{"formula": "Li4ZrTiSi2O10", "sg": "P4mm", "xc": "LAK", "V/N [Å³/atom]": 10.7}
{"formula": "Fe3Ir4In", "sg": "Pmmm", "xc": "DFT (PBEsol)", "magnetic moment [μB/atom]": 1.53}